Calculations on N on O's site next to N on O's site in bixbyite In2O3 (Ia-3) (charge +2, spin 1, about C2 symmetry, nucleus: In with 4 O at 2.10 to 2.14 Å and 2 N at 2.25 Å, 2.25 Å from the atom with the most spin) with PBEsol on HSE06 geometries (remark: the isotropic part lacks core polarization) yield an isotropic ¹¹⁵In hyperfine coupling a of -79.0 MHz and an axial ¹¹⁵In hyperfine coupling b (A∥ = a + 2b) of 10.1 MHz.
With HSE06 on r2SCAN geometries, we obtain for a Ga atom (with a share of the trapped electrons; neighbours O at 1.92, 1.92 and 1.93 Å; nearest metal Zn at 2.54 Å; 1.42 Å from the defect) at an O vacancy with one H 2.5 Å away (charge -1; as H on metal; the missing O was bonded to 2 Ga and 1 Zn; the metals nearest to the vacant site are Ga at 1.4 Å, Zn at 1.6 Å, Ga at 2.9 Å, Ga at 3.4 Å and Zn at 3.4 Å) in amorphous indium gallium zinc oxide with an atomic ratio of In:Ga:Zn = 2:3:1 (remark: such values missed their lab check; a learned potential made the glass; metals trap two of the electrons, and in HSE06 such forms are almost never as stable as charge +1) a quadrupole coupling C_Q of ⁷¹Ga of -30.1 MHz and a field-gradient asymmetry η of 0.60.
With harmonic transition-state theory on RPBE//rev-vdW-DF2, we obtain for the reaction Ru(acac)3* + O* → Ru(acac)2* + CH3C(O)2CHC(CH3)O* on Ru(10-15) precovered with 5.9 O per nm² (1.69 nm² cell, acac: acetylacetonate) (remark: the layer rearranges into a higher form than its reference, and a lower one may exist; the search may have missed a lower arrangement of the layer; the barrier may be too low, as DFT didn't follow the whole path; DFT didn't follow the whole path; may be too fast, as any rise to the separated fragments isn't counted) a log10 of the forward rate constant in s⁻¹ (200 °C, per site at unit coverages) of -9.3, a log10 of the forward rate constant in s⁻¹ (300 °C, per site at unit coverages) of -5.5 and a log10 of the forward rate constant in s⁻¹ (400 °C, per site at unit coverages) of -2.9.
Calculations on the etch step (*Ge)3GeBr + H2O(g) → (*Ge)3Ge(OH) + HBr(g) (H2O replacing Br) on Ge(111) covered by 1 ML Br (one per top Ge atom) (cell area 1.25 nm²) with transition-state theory on HSE06-D3(BJ)//r2SCAN+rVV10 (remark: r2SCAN+rVV10 missed its lab check on barriers) yield a log10 of the rate of crossing the barrier in s⁻¹ (from the gas at 1 Torr, per free site, 25 °C) of -19.6, a log10 of the rate of crossing the barrier in s⁻¹ (from the gas at 1 Torr, per free site, 250 °C) of -10.7, a log10 of the rate of crossing the barrier in s⁻¹ (from the gas at 1 Torr, per free site, 600 °C) of -5.9 and a log10 of the rate constant of crossing the barrier in s⁻¹ (from the adsorbed state, 25 °C) of -12.6.
Calculations on Au on Si's site next to Ga on Si's site in diamond cubic Si (Fd-3m) (charge -1, spin 1/2, about Cs symmetry, nucleus: Si with 4 Si at 2.35 to 2.37 Å, 2.36 Å from the atom with the most spin, mean of 2 alike) with DD-PBE0 on HSE06 geometries (remark: the isotropic part lacks core polarization) yield an isotropic ²⁹Si hyperfine coupling a of -15.7 MHz and an axial ²⁹Si hyperfine coupling b (A∥ = a + 2b) of -3.66 MHz.
Calculations on the reaction MoCl5 → MoCl4* + Cl* (dissociative adsorption) on clean Ni(111) (surface supercell of 0.83 nm²) with transition-state theory on rev-vdW-DF2//r2SCAN+rVV10 (remark: r2SCAN+rVV10 missed its lab check on barriers) yield a log10 of the rate constant of crossing the barrier in s⁻¹ (from the adsorbed state, 100 °C) of 10.9, a log10 of the rate constant of crossing the barrier in s⁻¹ (from the adsorbed state, 200 °C) of 11.2, a log10 of the rate constant of crossing the barrier in s⁻¹ (from the adsorbed state, 300 °C) of 11.5 and a log10 of the rate constant of crossing the barrier in s⁻¹ (from the adsorbed state, 400 °C) of 11.6.
With HISS, we obtain for Ge on Si's site next to interstitial Na in alpha-quartz SiO2 (P3221) (net spin 0 μB at charge +1 and 1 μB at charge 0, in a metastable form at charge 0) (remark: one charge is never the lowest (negative U); from an extrapolated curve; such values missed their lab check) a relaxation energy (charge 0, from the geometry of charge +1) of 2.92 eV and a Huang Rhys factor (charge 0, from the geometry of charge +1) of 90.
With r2SCAN+rVV10, we obtain for the reaction GeH4(g) → GeH3* + H* (dissociative adsorption; GeH3 goes to the In adatom and H to the N rest atom) at an adatom and the nearest rest atom (bare In and bare N) on clean InN(000-1)-(2×2) with In adatoms (surface supercell of 1.30 nm²) a zero-point correction to the adsorption energy before reaction of 0.01 eV and a zero-point correction to the reaction energy (from the separated reactants to the product) of 0.13 eV.